Computed values

r2SCAN meta-GGA run on V_Ga + 2 H near the Al2SiO5/GaN(0001) interface, distance from interface 1 3.5 Å, within GaN, (0001) Ga-face in contact with Al2SiO5 (remark: one site in one model; the defect moves or rebonds away from this site; includes a wider rearrangement of the stack; not checked against measurements) finished: binding energy (positive if bound) relative to 2 separate atoms of interstitial H 5.1 Å into the GaN (Fermi level at mid-gap of GaN) = 6.76 eV